DFT results

[HSE06 hybrid DFT] CaPt3B in No. 187, nitrogen on the boron site (N_B), site fraction 1/6: N(E) within ~0.4 eV of E_F = 0.229 states/eV per atom
[AM05] Nb3Ta2N5 in No. 8: N(E) within ~0.4 eV of E_F = 0.135 states/eV per atom
[PET-OMat-S (machine-learned potential)] epsilon-GaSe, platinum on the selenium site (Pt_Se) (site 2 of 2), site fraction 1/16 (remark: doubtful: it includes the strain energy of another functional's geometry): substitution energy = 1.7 eV
[r2SCAN meta-GGA] TaTi2Si3 in No. 10, (100) facet, t_film = 11.2 Å: electron work function = 3.5 eV
[DFT (PBEsol)] NaLi2Sb in No. 225, (110) facet, t_film = 21.5 Å: computed direct gap E_g,dir = 0.836 eV
[r2SCAN meta-GGA] Ba3ScPb2O9 in No. 164, neutral lead vacancy (V_Pb), 30-atom simulation cell, with respect to the elemental phases (remark: doubtful: the cell, or its vacuum, may be too small for this result): E_f = 9.8 eV
[HSE06 hybrid DFT] L12 TiAl3, magnesium on the aluminum site (Mg_Al), site fraction 1/24: substitution energy = 0.5 eV
[PET-OMAD-S (machine-learned potential)] TiAl6 in C2/m, neutral Ti vacancy, 56-atom cell, Ti-rich: E_f = 2.1 eV
[vdW-DF3-opt1] SrPtH4 in No. 71: E_f = -0.6 eV/atom
[DFT-LDA] Zr2TiVS8 in No. 164: maximum site-projected spin moment = 1.019 μB
[HSE06 hybrid DFT] CsTaAsPO8 in Cm: E_f = -2.3 eV/atom
[r2SCAN meta-GGA] NbRuCo4 in No. 216: lattice constant a = 6.664 Å
[HSE06 hybrid DFT] Y6TaNbO14 in No. 12, neutral yttrium vacancy (V_Y) (site 3 of 3), 44 atoms per supercell: computed largest spacing between adjacent energy levels near the Fermi level = 2.188 eV, computed electronic gap between occupied and empty levels = 2.155 eV, net spin magnetisation per cell = 3 μB, maximum site-projected spin moment = 0.866 μB
[r2SCAN meta-GGA] VSnO2 in No. 166, (11-20) facet, t_film = 9.1 Å: net spin moment = 0.4 μB/atom
[HSE06 hybrid DFT] PdCu19 in No. 123, lithium on the copper site (Li_Cu) (site 3 of 8), dopant: Li, 5.26%: N(E) within ~0.4 eV of E_F = 0.234 states/eV per atom
[DFT (PBEsol)] Sr3CaAu6Ag2 in No. 22: N(E) within ~0.4 eV of E_F = 0.349 states/eV per atom